We ran HSE06 on ZrAuIn intermetallic (P-62m) and found that its calculated electronic band gap is 0.0 eV.
When F_O (site 1 of 2) in CdBi2PbO6 (cadmium bismuth lead oxide) (R3) (1 in 24) is calculated with PBEsol, the net spin magnetization integrated over the cell is 1 Bohr magnetons and the maximum site-projected spin moment is 0.175 Bohr magnetons.
We ran LDA on TaAu4 intermetallic (I4/mmm) and found that its electronic density of states near the Fermi level (within about 0.2 eV) is 0.440 states/eV per atom.
We ran r2SCAN on Nb2WGe6 (niobium tungsten germanide) (C222) and found that its formation enthalpy is -0.2 eV atom⁻¹.
We ran SevenNet-0 (machine-learned potential) on V5MnRu4 intermetallic (P4/mmm) and found that its K0 is 230 GPa.
We ran HSE06 on Sc_V in Li3VOF5 (P1) (1 in 4) (remark: doubtful: the cell isn't fully relaxed) and found that its calculated maximum gap around the Fermi energy is 1.884 eV, its calculated gap between the highest occupied and lowest unoccupied levels is 1.884 eV, its net spin magnetization integrated over the cell is 2 Bohr magnetons and its maximum site-projected spin moment is 0.799 Bohr magnetons.
When a nanosheet of VTeSe4 (C2/m) (2 layers) is calculated with rVV10, the energy of cleavage is 0.4 J m⁻².
When the (11-20) face of AlB3P2As2 (P3m1) (8.4 Å film) is calculated with PBEsol, the valence band maximum below the vacuum level is 4.9 eV.
We ran r2SCAN on Hf2ZrCo3 intermetallic (P4/mmm) and found that its electronic density of states near the Fermi level (within about 0.2 eV) is 0.446 states/eV per atom and its spin polarization ratio near the Fermi energy is 59.82 %.
When Ag substituting for Zn (site 1 of 3) in ZnSe (R3m) (1 in 12) is calculated with OFR2 (remark: doubtful: it includes the strain energy of another functional's geometry), the energy of substitution is 2.0 eV.
When Sc5Co2 intermetallic (C2/c) is calculated with r2SCAN, the shortest interatomic distance is 2.432 Å.
When Zr substituting for Ti in Ba3ScTi2O9 (P-3m1) (1 in 4) is calculated with r2SCAN, the energy of substitution is -0.7 eV.